crystal; space group; case; functional; remark; result
α-cristobalite SiO2(101) with a single-silanol surface concentration of 4.9 × 10¹⁴ cm⁻²; -; "reaction B-O-H* + SiCl4 → B-O-SiCl3* + HCl (next cycle's ligand exchange; following O-H* + BCl3 → O-BCl2* + HCl and then O-BCl2* + H2O → O-BCl(OH)* + HCl and then O-BCl(OH)* + H2O → O-B(OH)2* + HCl; the grafted B is bonded to one O of the surface), slab area 1.63 nm² per cell"; transition-state theory on r2SCAN+rVV10; this method missed its lab check on barriers; "log10 reaction rate (s⁻¹ per free site, from the gas, 1 Torr, 100 °C) -7.9; log10 reaction rate (s⁻¹ per free site, from the gas, 1 Torr, 200 °C) -6.0; log10 reaction rate (s⁻¹ per free site, from the gas, 1 Torr, 300 °C) -4.8; log10 reaction rate (s⁻¹ per free site, from the gas, 1 Torr, 400 °C) -3.9; decadic logarithm of the unimolecular rate constant (s⁻¹) for reaction of the adsorbed complex at 100 °C -2.4; decadic logarithm of the unimolecular rate constant (s⁻¹) for reaction of the adsorbed complex at 200 °C 0.5"
bimolecular gas-phase insertion step SiHCl + SiH3N(CH3)2 → CH3N(CH3)SiH2SiH2Cl; -; -; CCSD(T)//ωB97X-D3(BJ); the same calculation in ωB97M-V missed its lab check on activation energies; enthalpy of activation at 298 K (singlet pathway, from separated reactants) -24.4 kJ mol⁻¹
gaseous SiCp; -; name: (cyclopentadienyl)silicon; binary-encounter-Bethe (BEB) theory on G0W0 levels//ωB97X-D3(BJ); not checked against measurements; "total electron ionization cross section at 8 eV 0.608 Å²; total electron ionization cross section at 10 eV 1.33 Å²; total electron ionization cross section at 12 eV 2.62 Å²; total electron ionization cross section at 15 eV 4.68 Å²; total electron ionization cross section at 20 eV 8.17 Å²; total electron ionization cross section at 30 eV 12.9 Å²"
near-interface V_O, SiO2 on the polar faces of Al0.25Ga0.75N; -; 1.1 Å into the amorphous SiO2 from interface 2, the N face, (000-1), of Al0.25Ga0.75N against SiO2, total charge 0, reaction: Si-Si + H2 → Si-H + H-Si; HSE; "one path at one site in one model; not checked against measurements"; "initial-state energy relative to the isolated neutral site and gas-phase H2 0.05 eV; ETS − E(site⁰) − E(H2, gas) 2.54 eV; final-state energy on the reaction path, measured from the unreacted neutral site and isolated H2 0.70 eV"
cyclo[CCCH2CHCHCHCHCH] adsorbed on Rh(100); -; -; rev-vdW-DF2; this method missed its lab check; E_form using CH4 gas and H2 gas as references 6.89 eV
pristine TiN(100); -; ordered monolayer of the phosphonic acid C18H39O3P (R-PO(OH)2 → RPO3H* + ½ H2, R = octadecyl), areal density 4.48 nm⁻², 2-molecule supercell; BEEF-vdW on rev-vdW-DF2 geometries; not checked against measurements; "reaction energy per molecule relative to the uncoated surface and gas-phase molecules (negative = favorable) -3.76 eV; work function of the bare surface 3.14 eV"
monoclinic zirconia; -; native O interstitial next to Zr-site Ti (O_i–Ti_Zr), charge +1, spin 1/2, about C1 symmetry, nucleus: O with 1 O at 1.35 Å and 3 Zr at 2.20 to 2.78 Å, part of the defect and with the most spin; DD-PBE0 on HSE06 geometries; -; "¹⁷O isotropic hyperfine coupling constant -41.0 MHz; anisotropic part b of the ¹⁷O hyperfine interaction (A∥ = a_iso + 2b) -98.9 MHz; N↑ − N↓ in the atom's Voronoi cell 0.535 electrons"
zirconium disilicide; Cmcm; Mo diffusion via vacancies, Zr-site substitution with a V_Zr partner, c < a < b setting; PBEsol on r2SCAN geometries; "not checked against measurements; an upper bound; activation energies built on it missed their lab check"; "Em along [100] 4.92 eV; in-plane (010) migration barrier, upper bound 5.18 eV; upper bound on the migration barrier for three-dimensional diffusion 6.01 eV; highest saddle-point energy for solute jumps, relative to the most stable solute–vacancy pair 4.47 eV"
osmium(10-10); P6_3/mmc; 16.6 Å thick slab, relaxed (1×1) surface cell, cleaved between planes 1.58 Å apart, topmost Os atom; r²SCAN; r2SCAN probably overstates the clean faces' magnetism; "outward relaxation relative to the bulk-terminated position -0.12 Å; lateral atomic relaxation from the bulk-truncated position 0.00 Å; net Bader charge -0.08 e; nearest-neighbour Os-Os distance 2.623 Å; atomic magnetic moment 0.46 μ_B"
NiCl2 + SiH2Cl2 → NiHCl + SiHCl3 (gas-phase ligand exchange); -; -; CCSD(T)//ωB97X-D3(BJ); "not checked against measurements; its basis overbinds saddles with such heavy atoms, so the barrier is probably too low"; ΔHTS (T = 298 K, triplet, step 2/2, rel. to separated reactants) 33.1 kJ mol⁻¹
nickel disilicide; Fm-3m; dissolved Rh, element-rich limits at μi = μi(pure element) or where a vacancy formation energy reaches zero, other compounds neglected; RPBE on r2SCAN geometries; "the same calculation in r2SCAN missed its lab check; may not be converged with the cell's size; this route is in doubt"; "Ni-rich equilibrium activation enthalpy of diffusion via V_Si, with its most stable site as the zero of energy 1.64 eV; Si-rich equilibrium activation enthalpy of diffusion via V_Si, with its most stable site as the zero of energy 2.90 eV"
an extra W atom in fluorosilicate glass (SiOF) with 7% F; -; charge +1, Fermi level at mid-gap, mean over cells' lowest sites; r²SCAN; "not checked against measurements; the glass is a bond-switching model"; "solution energy relative to bulk W 6.11 eV; formation energy with μ_W set to the energy of an isolated W atom -1.81 eV"
zinc-blende SiGe; -; H interstitial next to Ge-site Sn (H_i–Sn_Ge), an ordered alloy, charge 0, spin 1/2, about C3v symmetry, nucleus: Ge with 4 Si at 2.39 to 2.41 Å and 1 H at 2.74 Å, 3.88 Å from the atom with the most spin, mean of 3 alike; HSE; "this charge is never the stable one; sensitive to the k-mesh; rough, as it's sensitive to the k-mesh; the isotropic part lacks core polarization"; "⁷³Ge A-tensor principal component with the smallest absolute value -9.84 MHz; ⁷³Ge hyperfine principal value A2 (ordered by magnitude) -10.2 MHz; principal ⁷³Ge HFCC of greatest magnitude -16.1 MHz"
third transition state in the aqueous cleavage of the Si-N bond of SiCl(OH)2-NHSiH3 (a cluster model of nitride with leftover Cl) by water (helped by NH3); -; "3 further explicit waters, etchant at 1 mol/L, associative path; at this point: Si-N breaks and H transfer"; B3LYP-D4/C-PCM; -; "d(Si–N) for the bond to the leaving group 2.476 Å; unsigned wavenumber of the imaginary mode 175 cm^-1"
a 3-atom Al cluster on bare RuO2(110); -; unreacted with the surface; r2SCAN+rVV10; "this method missed its lab check; rests on an intact structure that is metastable against reacting with the surface; the slab's magnetism may be an artefact"; energy change on going from the flat-lying to the heaped or upright form 1.57 eV
HZO; Pc; O-site C (C_O), O site, CN = 1 Hf + 2 Zr, ⟨d⟩ = 2.11 Å, M = 1 μB (q = +1) and 0 μB (q = 0), metastable geometry for q = +1; HSE06 + one-dimensional multiphonon theory; "one charge is never the lowest (negative U); the host also self-traps holes; depends on where the coupling is taken; such values missed their lab check badly, and real capture can be far faster"; "direct non-radiative multiphonon capture cross-section for holes at 300 K, defect initially in charge state 0 3e-23 cm²; direct non-radiative multiphonon capture cross-section for holes at 150 K, defect initially in charge state 0 1.6e-24 cm²; direct non-radiative multiphonon capture cross-section for holes at 450 K, defect initially in charge state 0 5.5e-22 cm²; nonradiative hole capture coefficient at 300 K, direct multiphonon emission, for a centre initially in charge state 0 2.2e-16 cm³/s; Ea(σp) near 300 K, q = 0 before capture 0.16 eV"
amorphous indium gallium oxide with an atomic In:Ga ratio of 1:1; -; "O atom (bonded to 4 In; 2.99 Å from the defect) at interstitial H (charge +1; as a hydroxyl; nearest metals In at 2.7 Å, In at 2.7 Å, In at 2.8 Å, Ga at 3.0 Å and Ga at 3.4 Å)"; LAK on r2SCAN geometries; "such values missed their lab check; a learned potential made the glass"; ¹⁷O quadrupolar coupling constant C_Q 1.45 MHz
silicon carbide; F-43m; interstitial Na at the C core of the 90° Shockley partial, Burgers vector 1/6⟨112⟩, line along ⟨110⟩, glide plane (111), core structure: glide set, with the double-period reconstruction, one defect per 12.3 Å of line; r²SCAN; -; "nearest-neighbor distance of Na at the dislocation core, charge state +1 2.17 Å; Löwdin charge on Na at the dislocation core in charge state +1 0.81 e; distance of the lowest-energy site from the dislocation core centre, charge state +1 1.7 Å; excess Voronoi cell volume in the defect-free core at its preferred segregation site (charge state +1) 3.8 %"
amorphous indium gallium oxide with an atomic In:Ga ratio of 3:1; -; "O atom (neighbours Ga at 1.92 Å (which has 4 O), In at 2.21 Å (5 O), In at 2.32 Å (5 O), In at 2.48 Å (6 O); 3.15 Å from the defect) at an O vacancy holding one H (charge +1; as H on metal; the missing O was bonded to 2 In and 2 Ga; nearest metals Ga at 1.9 Å, In at 2.3 Å, Ga at 2.4 Å, In at 2.5 Å and Ga at 3.4 Å)"; LAK ΔSCF on r2SCAN geometries; "not checked against measurements; a learned potential made the glass; the structure isn't a minimum in HSE06; includes a lasting rearrangement of the glass; without the cell's charged background, about 0.2 eV higher per unit of positive charge"; EB(O 1s) − ⟨EB(O 1s, defect-free film)⟩ 0.87 eV
the reaction Al(N(CH3)2)(iPr-amd)* → Al(iPr-amd)* + N(CH3)2* on Al/Cu-terminated η2-CuAl(001) (axes b < c < a); -; iPr-amd: N,N'-diisopropylacetamidinate; rev-vdW-DF2; this method missed its lab check; activation barrier relative to the adsorbed reactant 1.05 eV
amorphous indium gallium oxide with an atomic In:Ga ratio of 1:2; -; "Ga atom (with a share of the trapped electrons; neighbours O at 1.87, 1.88 and 1.90 Å; nearest metal In at 2.51 Å; 2.92 Å from the defect) at an O vacancy holding one H (charge -1; as H on metal; the missing O was bonded to 3 Ga; nearest metals Ga at 1.6 Å, Ga at 2.1 Å, Ga at 2.9 Å, In at 3.1 Å and In at 3.4 Å)"; HSE06 ΔSCF on r2SCAN geometries; "not checked against measurements; a learned potential made the glass; metals trap two of the electrons, and in HSE06 such forms are almost never as stable as charge +1; includes a lasting rearrangement of the glass; without the cell's charged background, about 0.2 eV higher per unit of positive charge"; EB(Ga 2p) − ⟨EB(Ga 2p, defect-free film)⟩ -0.07 eV
polar orthorhombic (Pca21) HfO2 with uncompensated vacancies on 3.12% of the O sites; -; (111) film at +2% biaxial strain, Hf32O62 cell, lowest unconstrained path found for polarization reversal in 32 formula units; r2SCAN+rVV10; the saddle is unconfirmed; "volume per cation site at the transition state 33.36 Å³; computed energy band gap (at the transition state) 1.64 eV"
diamond cubic silicon; Fd-3m; substitutional Zn dopant next to a substitutional Zn dopant (Zn_Si–Zn_Si), overall spin moment 1 μB when the defect charge is -1, 0 μB when it is -2; DD-r2SCAN; such values missed their lab check; "vertical emission energy for radiative capture of an electron by the defect in charge state -1 0.52 eV; vertical photoionisation energy for electron release from charge state -2 0.61 eV; vertical emission energy for radiative hole capture at charge state -2 0.54 eV; vertical photoionization energy for hole emission from charge state -1 0.63 eV"
SnF4(001) slab; -; reaction Sn* + N2H4(g) → Sn(N2H4)* at a top Sn atom (originally bonded to 6 F), 1.65 nm^2 surface supercell; HSE06-D3(BJ)//r2SCAN+rVV10; not checked against measurements; ΔE of ligand uptake -1.50 eV
interstitial B at the Σ9 symmetric tilt grain boundary (221)[1-10] in RuAl (CsCl prototype); -; area per solute atom of 0.80 nm²; GGA-PBEsol; "not checked against measurements; the fracture surfaces are metastable"; change in Griffith work of interfacial separation per solute atom (Rice-Wang, negative if embrittling), solute kept at the site where cleavage finds it -0.32 eV
Ta5N6; P6_3/mcm; Rh interstitial (Rh_i); optB86b-vdW on r2SCAN geometries; not checked against measurements; solution energy of Rh relative to bulk Rh 3.96 eV
(0001)-oriented α-Al2O3 with a hydroxylated surface (15.3 bridging OH sites/nm²); -; "band of the wag of CH2 bonded to C and Ru (mixed with the bend of OH bonded to two Al; 2 modes per cell) at the reacting site after the step Ru(dmbd)(CO)3 → Ru(dmbd)(CO)2* + CO (dmbd = 2,3-dimethylbutadiene), supercell cross-section 1.4 nm²"; r2SCAN+rVV10; "such values missed their lab check in r2SCAN+rVV10; the product may have lower forms"; "lowest harmonic normal-mode frequency within the band 939 cm^-1; ν̃_harm of the band's highest-wavenumber component 966 cm^-1"
monoclinic gallium oxide; -; Ga vacancy next to Ga-site Zr (V_Ga–Zr_Ga), energetically preferred configuration in each charge state; HSE; "the supercell may bias an open shell's anisotropy; its two charges lie on unlike sites or axes; not checked against measurements"; "defect level E(0/-2) − Ev, hydrostatic strain with ΔV/V₀ = -1.5% 1.878 eV; defect level E(0/-2) − Ev, hydrostatic strain with ΔV/V₀ = +1.5% 1.798 eV; ε(0/-2) − E_VBM at -2% biaxial (001) strain 1.838 eV; ε(0/-2) − E_VBM at +2% biaxial (001) strain 1.668 eV; thermodynamic transition level ε(0/-2) relative to the valence band maximum, uniaxial stress along [100] giving -1% strain 1.864 eV; thermodynamic transition level ε(0/-2) relative to the valence band maximum, uniaxial stress along [100] giving +1% strain 1.802 eV"
amorphous Ga-Zn oxide (Ga:Zn = 1:1); -; "O atom (neighbours Zn at 1.94 Å (which has 4 O), Ga at 1.98 Å (6 O), Zn at 2.07 Å (5 O), Ga at 2.11 Å (5 O); 2.52 Å from the defect) at interstitial H (charge -1; as H on metal; nearest metals Ga at 1.6 Å, Zn at 2.1 Å, Ga at 2.9 Å, Zn at 3.0 Å and Zn at 3.3 Å)"; HSE06 ΔSCF on r2SCAN geometries; "not checked against measurements; a learned potential made the glass; usually not the lowest form at this charge; without the cell's charged background, about 0.2 eV higher per unit of positive charge"; EB(O 1s) − ⟨EB(O 1s, defect-free film)⟩ -0.85 eV
molecule of O2 occupying an interstice of a low-density amorphous InGaZnO4 network (mass density 4.75 g/cm³); -; adjacent to a void, where the 0 charge state is a spin-triplet O2 molecule with one O coordinated to Zn at 2.42 Å and the other to no cation; HISS; "a learned potential made the glass; not checked against measurements, and a related check on crystals missed; one site in one model"; "(0/-2) CTL below the CBM 0.69 eV; (0/-1) CTL below the CBM 0.84 eV; (-1/-2) CTL below the CBM 0.55 eV"
periclase (magnesium oxide); -; Mg-site Na next to O-site N (Na_Mg–N_O), charge -1, spin 1/2, about C4v symmetry, nucleus: O with 6 Mg at 2.09 to 2.14 Å, 2.94 Å from the atom with the most spin, mean of 4 alike; PBEsol on HSE06 geometries; -; "¹⁷O isotropic hyperfine coupling constant -3.40 MHz; anisotropic part b of the ¹⁷O hyperfine interaction (A∥ = a_iso + 2b) -4.14 MHz; ¹⁷O quadrupolar coupling constant CQ -0.11 MHz; N↑ − N↓ in the atom's Voronoi cell 0.024 electrons"
amorphous indium zinc oxide with an atomic In:Zn ratio of 2:1; -; In atom (bonded to 5 O at 2.02 to 2.24 Å), quenched structure 8, no defects; LAK on r2SCAN geometries; "such values missed their lab check, which had only other elements; a learned potential made the glass"; ¹¹⁵In quadrupolar coupling constant C_Q 348 MHz